{"compound": "3C-SiC (F-43m) with N on 0.926% of the Si sites (4.5×10²⁰ cm⁻³)", "system": "periodic array of neutral dopants, at the undoped r2SCAN lattice, site symmetry 3m, no spin-orbit coupling", "method": "LAK on r2SCAN geometries", "remark": "not checked against measurements", "theoretical mean energy of the majority-spin N p level in the gap (above the valence band edge) [eV]": 1.11, "theoretical bottom of the majority-spin N p level in the gap (above the valence band edge) [eV]": 1.06, "theoretical top of the majority-spin N p level in the gap (above the valence band edge) [eV]": 1.12, "occupation of the in-gap majority-spin N p state [%]": 100, "share on N of the majority-spin N p level in the gap [%]": 36}